First-principles data

| compound | space group | system | method | result |
|---|---|---|---|---|
| NbPtS3Se | Pm, No. 6 | - | BEEF-vdW | D(E) averaged from about 0.4 eV below to about 0.4 eV above EF 0.502 states/eV per atom |
| intermetallic Ba2Ag | P-3m1, No. 164 | (10-10)-oriented surface, 16.4 Å thick film | hybrid DFT (HSE06) | work function φ 2.3 eV |